Ba2CdH6 [No. 164]
functional: HSE06
energy of formation: -0.36 eV per atom

LuAuBi [P63/mmc]
functional: r²SCAN
net moment: 0.00 μB per atom

BeB2C4 [No. 8]
functional: r²SCAN
net moment: 0.00 μB per atom

Ag4P2O7 [No. 42]
functional: r²SCAN
energy of formation: -1.38 eV per atom
expt.: Ag4P2O7 (phase not stated): formation enthalpy = -1896.3 kJ/mol